RbInO2 [R-3m] (on the lattice of KInO2) was studied in r²SCAN+D4, where its frequency of the lowest Γ-point optical mode (negative values denote imaginary frequencies) equals 100.8 1/cm, its ε_∞ (isotropic average) equals 3.757, its long-wavelength refractive index n_∞ averaged over polarisation directions equals 1.938 and its extraordinary minus ordinary refractive index equals -0.127.